{"formula": "Al2Nb2Ti3", "sg": "R-3m", "xc": "GGA-PBEsol", "bulk modulus B [GPa]": 135}
{"formula": "Sn3Pt2IrRu3Ti3", "sg": "Imm2", "xc": "r²SCAN", "mean Pt–neighbor distance (12 nearest neighbors) [angstrom]": 2.832}
{"formula": "Pt3Se4Te2", "case": "neutral Se-site vacancy (V_Se) (site 1 of 4) in a sheet, 27-atom cell", "xc": "r²SCAN", "remark": "doubtful", "electron work function [eV]": 4.80}
{"formula": "kesterite-type ZnCu2GeTe4", "case": "Zn-site Pt (Pt_Zn), 1 in 4", "xc": "BEEF-vdW", "remark": "doubtful: it includes the strain energy of another functional's geometry", "substitutional energy [eV]": 0.93}
{"formula": "AuPdMg3", "sg": "Cmcm", "case": "(1 1 0) face, 9.0 Å film", "xc": "HSE", "calculated VBM–CBM gap [eV]": 0.00}
{"formula": "SnGe6", "sg": "P-1", "case": "neutral Ge on the Sn site (Ge_Sn), 28-atom cell", "xc": "MS0", "calculated energy of the lowest unoccupied state relative to the highest occupied state [eV]": 0.000}
{"formula": "ZnSnSSe", "sg": "R3m", "case": "sheet, 1 layer", "xc": "rev-vdW-DF2", "remark": "doubtful", "effective mass of electrons [m_e]": 0.54}
{"formula": "SnGa3Au4Ca2", "sg": "P-4m2", "case": "neutral Sn on the Ga site (Sn_Ga) (4-fold site), 30-atom cell, from the pure elements", "xc": "GGA-PBEsol", "remark": "doubtful: it relaxed to a cell whose proportions differ from the given one's by over 8%", "ΔE_f [eV]": 0.13}
{"formula": "W3MoS2Se6", "sg": "Cm", "case": "Ta substituting for W (next to 6 Se), 1 in 6", "xc": "optB88-vdW", "remark": "doubtful: it includes the strain energy of another functional's geometry", "substitutional energy [eV]": -0.61}
{"formula": "PtNa2Se2", "sg": "Cmc21", "xc": "evGW0@r2SCAN", "calculated maximum gap around the Fermi energy [eV]": 2.185, "calculated energy of the lowest unoccupied state relative to the highest occupied state [eV]": 2.185}
{"formula": "RhIrLaSb2", "sg": "P4/nmm", "xc": "SG4", "electronic DOS in a window of about ±0.4 eV centered on the Fermi energy [states/eV per atom]": 0.642}
{"formula": "W2S3Te", "case": "W-site Ta (Ta_W) (next to 5 S and 1 Te) in a sheet, 1 in 12", "xc": "r²SCAN", "remark": "doubtful", "electron work function [eV]": 5.83}
{"formula": "Al2In6P7Sb", "sg": "R3m", "case": "neutral In-site vacancy (V_In) (site 6 of 6), 48-atom cell", "xc": "GGA-PBEsol", "remark": "doubtful", "total spin moment per cell [Bohr magnetons]": 0.200, "maximum site-projected spin moment [Bohr magnetons]": 0.054}
{"formula": "Ga4Ca", "sg": "I4/mmm", "case": "(1 0 0) face, 8.6 Å film", "xc": "r2SCAN+D3(BJ)-ATM", "remark": "doubtful: it includes the strain energy of another functional's geometry", "surface energy σ [J m⁻²]": 0.88}
{"formula": "Sr2TeH2", "sg": "I4/mmm", "xc": "HSE", "calculated maximum gap around the Fermi energy [eV]": 2.361, "calculated energy of the lowest unoccupied state relative to the highest occupied state [eV]": 2.361}
{"formula": "NiPt4Co", "sg": "P4/mmm", "case": "(1 1 0) face, 7.7 Å film", "xc": "GGA-PBEsol", "magnetization M [μB per atom]": 0.61}
{"formula": "tetragonal perovskite HfSrO3", "case": "Sr-site Rh (Rh_Sr), 1 in 6", "xc": "HSE", "calculated maximum gap around the Fermi energy [eV]": 2.033, "calculated energy of the lowest unoccupied state relative to the highest occupied state [eV]": 1.506, "total spin moment per cell [Bohr magnetons]": 3, "maximum site-projected spin moment [Bohr magnetons]": 2.478, "measured": "undoped HfSrO3 (cubic perovskite, Pm-3m): band gap = 6.1 eV"}
{"formula": "NbTa3N5", "sg": "Cm", "xc": "GGA-PBEsol", "electronic DOS in a window of about ±0.4 eV centered on the Fermi energy [states/eV per atom]": 0.203, "formation energy referenced to the I4/m phases of Ta4N5 and Nb4N5 [meV/atom]": -6.881}
{"formula": "MnMoSc2", "sg": "P4mm", "xc": "PET-OMat-S (machine-learned potential)", "lowest ω_opt(Γ) (< 0 if imaginary) [cm^-1]": 118.6}
{"formula": "CdPd2Ti", "sg": "P4/mmm", "xc": "r²SCAN", "electronic DOS in a window of about ±0.4 eV centered on the Fermi energy [states/eV per atom]": 0.839}
{"formula": "Tl2Pd", "sg": "I4/mcm", "case": "(1 0 1) face, 10.9 Å film", "xc": "HSE", "calculated VBM–CBM gap [eV]": 0.00, "measured": "bulk Tl2Pd (C16, I4/mcm): band gap = 0 eV (a metal, no gap)"}
{"formula": "VP", "sg": "I41md", "xc": "HSE", "calculated VBM–CBM gap [eV]": 0.00}
{"formula": "SnGa2CaO6", "sg": "R-3", "xc": "r²SCAN", "formation energy per atom [eV/atom]": -2.25}
{"formula": "Pt4Mo", "sg": "I4/m", "case": "(1 0 0) face, 6.2 Å film", "xc": "HISS", "calculated VBM–CBM gap [eV]": 0.00}
{"formula": "Zn3Au2PdZr3", "sg": "P-62m", "xc": "GGA-PBEsol", "cell volume per atom [Å³ per atom]": 17.3}
{"formula": "InPdTi", "sg": "P-62m", "case": "(10-10) face, 17.6 Å film", "xc": "HSE", "magnetization M [μB per atom]": 0.29}
{"formula": "GaMg3", "sg": "Pm-3m", "xc": "DFT-LDA", "remark": "doubtful: it includes the strain energy of another functional's geometry", "formation energy per atom [eV/atom]": -0.09}
{"formula": "In2ZnNiRh4", "sg": "P4/mmm", "case": "In-site Sn (Sn_In) (site 2 of 2), 25% Sn", "xc": "GGA-PBEsol", "electronic DOS in a window of about ±0.4 eV centered on the Fermi energy [states/eV per atom]": 0.720, "spin polarization ratio near the Fermi energy [%]": -35.58, "total spin moment per cell [Bohr magnetons]": 3.154, "maximum site-projected spin moment [Bohr magnetons]": 0.800}
{"formula": "AlPSSe3", "sg": "P1", "case": "neutral Se-on-S antisite, 36-atom cell", "xc": "HSE", "average outward displacement of the defect's nearest neighbors [angstrom]": 0.056, "greatest distance moved by any host atom [angstrom]": 0.076}
{"formula": "CdZn5S2Se4", "sg": "P1", "case": "Ag substituting for Zn (site 5 of 5), 1 in 10", "xc": "PET-OMat-S (machine-learned potential)", "substitutional energy [eV]": 1.59}
{"formula": "A15 Nb3Ge", "case": "Ge-site Ni (Ni_Ge), 1 in 8", "xc": "GGA-PBEsol", "substitutional energy [eV]": 1.33}
{"formula": "Rh3Fe5", "sg": "Im-3m", "xc": "WC", "magnetization M [μB per atom]": 2.20}